## Ni substituting for Ru at the RuAl(110)/Ta-terminated WC-type TaN(0001) coincidence interface, optimal segregation site, A = 1.51 nm² per solute, coincidence lattice of 6:10 surface meshes, azimuthal rotation 24.7°, TaN strained by 1.6% and -0.5%
r²SCAN results
remark: an idealized interface, with no sites tried inside the TaN
smallest Ni-Al spacing around the Ni solute: 2.40 Å
smallest Ni-Ru spacing around the Ni solute: 2.80 Å
Ni solute charge from Bader analysis: -1.22 e
nickel solute atomic volume from Voronoi analysis: 13.0 Å3